Computed values

## NH$_2$/NH-terminated amorphous Si$_3$N$_4$ (4.3 NH$_2$/nm², 4.3 NH/nm²), (cyclopentadienyl)tris(dimethylamido)hafnium adsorbed on a full inhibitor layer of butylamine (bound by BuNH2 → C4H11N*; 1.7 per nm²), less one molecule per cell,, surface cell area 1.16 nm²
transition-state theory on ωB97M-V//r2SCAN+rVV10 results
remark: not checked against measurements; one patch of a glass that a learned potential made; the slab has a lower form; with estimated vibrations
activation energy for molecular desorption from the Arrhenius equation at 250 °C: 1.20 eV
log10 of the rate constant for non-dissociative desorption in s⁻¹ at 150 °C: 4.8
log10 of the rate constant for non-dissociative desorption in s⁻¹ at 250 °C: 7.5
log10 of the rate constant for non-dissociative desorption in s⁻¹ at 350 °C: 9.4

## clean (100) surface of copper, HfCl4 adsorbed on a full inhibitor layer of aniline (bound by aniline → C6H6N* + ½ H2; 3.9 per nm²), less one molecule per cell,, surface cell area 1.01 nm²
transition-state theory on rev-vdW-DF2//r2SCAN+rVV10 results
remark: not checked against measurements; the inhibitors move aside, over an unknown barrier; with estimated vibrations
activation energy for molecular desorption from the Arrhenius equation at 250 °C: 1.46 eV
log10 of the rate constant for non-dissociative desorption in s⁻¹ at 150 °C: -0.7
log10 of the rate constant for non-dissociative desorption in s⁻¹ at 250 °C: 2.6
log10 of the rate constant for non-dissociative desorption in s⁻¹ at 350 °C: 4.9

## amorphous SiO$_2$ with 4.1 OH/nm², bis(cyclopentadienyl)dihydridomolybdenum adsorbed, surface cell area 1.45 nm²
transition-state theory on rev-vdW-DF2//r2SCAN+rVV10 results
remark: not checked against measurements; one patch of a glass that a learned potential made; the slab has a lower form
activation energy for molecular desorption from the Arrhenius equation at 250 °C: 1.03 eV
log10 of the rate constant for non-dissociative desorption in s⁻¹ at 150 °C: 5.0
log10 of the rate constant for non-dissociative desorption in s⁻¹ at 250 °C: 7.4
log10 of the rate constant for non-dissociative desorption in s⁻¹ at 350 °C: 9.0
log10 of the rate constant for non-dissociative desorption in s⁻¹ at 450 °C: 10.1

## hydroxylated monoclinic ZrO$_2$($\bar{1}$11) with 4.5 bridging OH nm⁻², HfCl4 adsorbed on a full inhibitor layer of aniline (bound by aniline + OH* → C6H6N* + H2O; 2.3 per nm²), surface cell area 1.33 nm²
transition-state theory on ωB97M-V//r2SCAN+rVV10 results
remark: not checked against measurements; with estimated vibrations
activation energy for molecular desorption from the Arrhenius equation at 250 °C: 1.89 eV
log10 of the rate constant for non-dissociative desorption in s⁻¹ at 150 °C: -5.3
log10 of the rate constant for non-dissociative desorption in s⁻¹ at 250 °C: -1.0
log10 of the rate constant for non-dissociative desorption in s⁻¹ at 350 °C: 1.9

## amorphous TiO$_2$ with 4.1 OH/nm², tetrakis(dimethylamido)hafnium adsorbed on a full inhibitor layer of acetylacetone (enol) (bound by Hacac + OH* → C5H7O2* + H2O; 2.0 per nm²), surface cell area 1.46 nm²
transition-state theory on optB88-vdW//r2SCAN+rVV10 results
remark: not checked against measurements; one patch of a glass that a learned potential made; with estimated vibrations
activation energy for molecular desorption from the Arrhenius equation at 250 °C: 1.28 eV
log10 of the rate constant for non-dissociative desorption in s⁻¹ at 150 °C: 8.6
log10 of the rate constant for non-dissociative desorption in s⁻¹ at 250 °C: 11.6

## clean (111) surface of platinum, MoCl5 adsorbed on a full inhibitor layer of (dimethylamino)trimethylsilane (bound by SiMe3(NMe2) → SiC5H14N* + ½ H2; 1.8 per nm²), less one molecule per cell,, surface cell area 1.67 nm²
transition-state theory on r2SCAN+rVV10 results
remark: not checked against measurements; with estimated vibrations
activation energy for molecular desorption from the Arrhenius equation at 400 °C: 3.63 eV
log10(A$_{des}$ / s⁻¹) for molecular desorption at 400 °C: 18.2
log10 of the rate constant for non-dissociative desorption in s⁻¹ at 250 °C: -16.8
log10 of the rate constant for non-dissociative desorption in s⁻¹ at 400 °C: -9.0
log10 of the rate constant for non-dissociative desorption in s⁻¹ at 550 °C: -4.1

## amorphous WO$_3$ with 4.1 × 10¹⁴ OH/cm² (model of W native oxide), HfI4 adsorbed, surface cell area 1.46 nm²
transition-state theory on r2SCAN+rVV10 results
remark: not checked against measurements; one patch of a glass that a learned potential made
activation energy for molecular desorption from the Arrhenius equation at 250 °C: 1.17 eV
log10(A$_{des}$ / s⁻¹) for molecular desorption at 250 °C: 17.8
log10 of the rate constant for non-dissociative desorption in s⁻¹ at 150 °C: 3.8
log10 of the rate constant for non-dissociative desorption in s⁻¹ at 250 °C: 6.5
log10 of the rate constant for non-dissociative desorption in s⁻¹ at 350 °C: 8.3
log10 of the rate constant for non-dissociative desorption in s⁻¹ at 450 °C: 9.6

## bare Ru(0001), TiCl4 adsorbed on a full inhibitor layer of acetic acid (bound by AcOH → C2H3O2* + ½ H2; 7.6 per nm²), 1.57 nm² cell
transition-state theory on optB88-vdW//r2SCAN+rVV10 results
remark: not checked against measurements; the adsorbed precursor is ionized, so this holds only at about one per cell; with estimated vibrations
activation energy for molecular desorption from the Arrhenius equation at 250 °C: 0.67 eV
log10 of the rate constant for non-dissociative desorption in s⁻¹ at 150 °C: 8.1
log10 of the rate constant for non-dissociative desorption in s⁻¹ at 250 °C: 9.7
log10 of the rate constant for non-dissociative desorption in s⁻¹ at 350 °C: 10.7

## amorphous HfO$_2$ with 6.7 OH/nm², tetrakis(tert-butoxo)hafnium adsorbed on a full inhibitor layer of bis(dimethylamino)dimethylsilane (bound by SiMe2(NMe2)2 + H* → SiC4H12N* + C2H7N; 1.7 per nm²), surface cell area 1.19 nm²
transition-state theory on HSE06-D3(BJ)//r2SCAN+rVV10 results
remark: not checked against measurements; crowded by its periodic images; one patch of a glass that a learned potential made; with estimated vibrations
activation energy for molecular desorption from the Arrhenius equation at 250 °C: 1.16 eV
log10 of the rate constant for non-dissociative desorption in s⁻¹ at 150 °C: 6.9
log10 of the rate constant for non-dissociative desorption in s⁻¹ at 250 °C: 9.6
log10 of the rate constant for non-dissociative desorption in s⁻¹ at 350 °C: 11.4

## wurtzite-type CoO(0001) surface with a bridging OH coverage of 5.7 nm⁻² (model of the native oxide of Co), tricarbonyl(trimethylenemethane)ruthenium adsorbed on a full inhibitor layer of acetylacetone (enol) (bound by Hacac + OH* → C5H7O2* + H2O; 2.8 per nm²), less one molecule per cell,, surface cell area 1.40 nm²
transition-state theory on r2SCAN+rVV10 results
remark: not checked against measurements; with estimated vibrations
activation energy for molecular desorption from the Arrhenius equation at 250 °C: 0.59 eV
log10(A$_{des}$ / s⁻¹) for molecular desorption at 250 °C: 17.6
log10 of the rate constant for non-dissociative desorption in s⁻¹ at 150 °C: 10.5
log10 of the rate constant for non-dissociative desorption in s⁻¹ at 250 °C: 11.9
log10 of the rate constant for non-dissociative desorption in s⁻¹ at 350 °C: 12.8

## amorphous Al2O3 with 7.2 OH per nm², MoCl5 adsorbed on a full inhibitor layer of phenol (bound by phenol + OH* → C6H5O* + H2O; 3.6 per nm²), 1.11 nm² cell
transition-state theory on HSE06-D3(BJ)//r2SCAN+rVV10 results
remark: not checked against measurements; one patch of a glass that a learned potential made; the slab has a lower form; with estimated vibrations
activation energy for molecular desorption from the Arrhenius equation at 400 °C: 0.62 eV
log10 of the rate constant for non-dissociative desorption in s⁻¹ at 250 °C: 10.5
log10 of the rate constant for non-dissociative desorption in s⁻¹ at 400 °C: 11.9
log10 of the rate constant for non-dissociative desorption in s⁻¹ at 550 °C: 12.7

## Cu native-oxide surrogate, Cu$_2$O(100) with 5.6 bridging OH per square nanometer, pyridine adsorbed, surface cell area 1.43 nm²
transition-state theory on rev-vdW-DF2//r2SCAN+rVV10 results
remark: not checked against measurements
activation energy for molecular desorption from the Arrhenius equation at 250 °C: 0.55 eV
log10 of the rate constant for non-dissociative desorption in s⁻¹ at 150 °C: 9.7
log10 of the rate constant for non-dissociative desorption in s⁻¹ at 250 °C: 11.0
log10 of the rate constant for non-dissociative desorption in s⁻¹ at 350 °C: 11.8
log10 of the rate constant for non-dissociative desorption in s⁻¹ at 450 °C: 12.4

## bare W(110), methoxo(methyl)bis(methylcyclopentadienyl)hafnium adsorbed on a full inhibitor layer of aniline (bound by aniline → C6H6N* + ½ H2; 2.0 per nm²), 1.48 nm² cell
transition-state theory on rev-vdW-DF2//r2SCAN+rVV10 results
remark: not checked against measurements; with estimated vibrations
activation energy for molecular desorption from the Arrhenius equation at 250 °C: 0.82 eV
log10 of the rate constant for non-dissociative desorption in s⁻¹ at 150 °C: 9.0
log10 of the rate constant for non-dissociative desorption in s⁻¹ at 250 °C: 10.9
log10 of the rate constant for non-dissociative desorption in s⁻¹ at 350 °C: 12.1

## bare Co(0001), butanal adsorbed, 0.84 nm² cell
transition-state theory on r2SCAN+rVV10 results
activation energy for molecular desorption from the Arrhenius equation at 250 °C: 1.26 eV
log10(A$_{des}$ / s⁻¹) for molecular desorption at 250 °C: 18.0
log10 of the rate constant for non-dissociative desorption in s⁻¹ at 150 °C: 3.0
log10 of the rate constant for non-dissociative desorption in s⁻¹ at 250 °C: 5.9
log10 of the rate constant for non-dissociative desorption in s⁻¹ at 350 °C: 7.8
log10 of the rate constant for non-dissociative desorption in s⁻¹ at 450 °C: 9.2

## disordered RuO$_2$ layer on Ru(0001), with 3.8 OH per nm² (a model of ruthenium's native oxide), (dimethylamino)trimethylsilane adsorbed, surface cell area 1.57 nm²
transition-state theory on r2SCAN+rVV10 results
remark: not checked against measurements; includes a change of the surface's moments; includes a rearrangement of the surface; one patch of a glass that a learned potential made
activation energy for molecular desorption from the Arrhenius equation at 250 °C: 1.45 eV
log10(A$_{des}$ / s⁻¹) for molecular desorption at 250 °C: 19.8
log10 of the rate constant for non-dissociative desorption in s⁻¹ at 150 °C: 2.5
log10 of the rate constant for non-dissociative desorption in s⁻¹ at 250 °C: 5.8
log10 of the rate constant for non-dissociative desorption in s⁻¹ at 350 °C: 8.0
log10 of the rate constant for non-dissociative desorption in s⁻¹ at 450 °C: 9.6

## clean (110) surface of molybdenum, FC6H4NH2 adsorbed, surface cell area 1.12 nm²
transition-state theory on rev-vdW-DF2//r2SCAN+rVV10 results
remark: this method missed its lab check on desorption
activation energy for molecular desorption from the Arrhenius equation at 250 °C: 3.00 eV
log10 of the rate constant for non-dissociative desorption in s⁻¹ at 150 °C: -16.5
log10 of the rate constant for non-dissociative desorption in s⁻¹ at 250 °C: -9.7
log10 of the rate constant for non-dissociative desorption in s⁻¹ at 350 °C: -5.0
log10 of the rate constant for non-dissociative desorption in s⁻¹ at 450 °C: -1.7